| Compound | Symmetry | Functional | Remark | Enthalpy of mixing ΔH_mix from the Fm3̄m end members PbSe and ZnSe [meV/atom] |
|---|---|---|---|---|
| Zn₃PbSe₄ | Pm3̄m, No. 221 | HISS | doubtful: the cell and its end members may not have kept one structure | 149.6 |